tetragonal Y₂MnAsO₈ (I4̄m2, No. 119) / HSE06 / net magnetic moment: 0.17 μB per atom